Simulation summary

Formula & System & Method & Remark & Bond length d(Si-H) [angstrom] & Length of the Si–Si bond [angstrom] & Minimum Si–O bond distance to the adsorbed species [angstrom] & Si-O bond length to adsorbate (max) [angstrom] \\
\hline
Si(100)-(2×1), with one H on each dimer atom & surface Si atom (bonded to H and Si, and to 2 O of the adsorbate; 1.2 Å above the adsorbate-free surface's top heavy atom) beside reacted RuO4 (split into O2Ru (on Si) and 2 × O (on Si)), coverage 0.85 per nm² & r2SCAN+rVV10 & other products may be lower & 1.49 & 2.42 & 1.63 & 1.69 \\